Computed values

Calculations on the decomposition of surface-bound Ti(CH₂)(CH₃) to surface-bound Ti(CH₃) and CH₂ on aluminum-terminated Al₃Ti(110) with harmonic transition-state theory on optB88-vdW//rev-vdW-DF2 (remark: the same calculation in rev-vdW-DF2 missed its lab check on barriers; the saddle has no imaginary mode on a rigid slab) yield a log10 k_fwd (s⁻¹) at 200 °C of 4.5, a log10 k_fwd (s⁻¹) at 300 °C of 6.2, a log10 k_fwd (s⁻¹) at 400 °C of 7.4 and a common logarithm of the rate constant of the back reaction in s⁻¹ per site, at 300 °C and unit coverages of 10.4.
With rev-vdW-DF2//r2SCAN+rVV10, we obtain for the reaction Mo(C6H6)2 → Mo(C6H6)* + C6H6 on amorphous SiO2 with 4.1 OH per nm² (1.45 nm² cell) (remark: r2SCAN+rVV10 missed its lab check on barriers; a lower path may exist; a structure isn't fully relaxed; one patch of a glass that a learned potential made; the products lie above the transition state; the slab has a lower form) a ΔETS (vs. separated reactants) of 0.72 eV.
Calculations on MgCp2 adsorbed on Si(110), with one H on each top Si atom (coverage 0.80 per nm², intact) with r2SCAN+rVV10 yield a net charge of the adsorbed species by Bader partitioning of 0.02 e and an adsorbate-induced shift of the vacuum level of -0.16 eV.
With optB88-vdW//rev-vdW-DF2, we obtain for the reaction SiBrN(CH3)2* → N(CH3)2* + SiBr* on Si-terminated TaSi2(10-12) (remark: not checked against measurements) a ΔEr (each adsorbed species calculated separately) of -0.21 eV.